Calculated properties

Calculations on Al on Si's site in 3C-SiC (F-43m) (charge -1) with hybrid DFT (HSE06) yield a nearest-neighbor Al–C distance (4 C atoms) of 1.97 angstrom and an Al–C stretching force constant for the 4 nearest C neighbors of 9.0 eV/Å².